Mo (space group Im-3m), under a constant hydrostatic tension of 2 GPa, in tension along [111], other stresses relaxed, stress and strain counted from the hydrostatic state | r2SCAN | bond length d of the most stretched Mo–Mo pair at a tensile strain of 0% 2.736 Å | bond length d of the most stretched Mo–Mo pair at a tensile strain of 1% 2.763 Å | bond length d of the most stretched Mo–Mo pair at a tensile strain of 2.5% 2.804 Å | bond length d of the most stretched Mo–Mo pair at a tensile strain of 5% 2.873 Å | bond length d of the most stretched Mo–Mo pair at a tensile strain of 7.5% 2.941 Å | bond length d of the most stretched Mo–Mo pair at a tensile strain of 10% 3.010 Å